Simulation summary

formula & space group & method & C11 [GPa] & C12 [GPa] & C13 [GPa] & C22 [GPa] & C23 [GPa] & C33 [GPa] \\
\hline
Au2CoF8 & #12 & r²SCAN+U+rVV10 & 83.8 & 33.5 & 59.9 & 155 & 53.8 & 202 \\